Computed values

compound & symmetry & system & functional & result \\
\hline
Mg6PtAu & R-3m & 197Au Mössbauer spectrum & DFT-r2SCAN & quadrupole splitting (Au) 0.07 mm/s \\
BaRuO₄F & No. 2 & - & DFT-HSE06 & calculated band gap 1.79 eV \\
Cs2Ni3S4 & P63/mmc & Pm on Ni's site & r2SCAN+rVV10 with HSE06 band edges & unpaired electrons outside 4f shells (charge -1) 2 \\
La₂SiO₄Se & No. 57 & N incorporated on the O sublattice, crystallographic site 8e at (0.45, 0.23, 0.62), synthesis conditions most favoring the defect & r2SCAN with HSE06 band edges & formation energy with Fermi level at valence band top (charge 0) 1.25 eV \\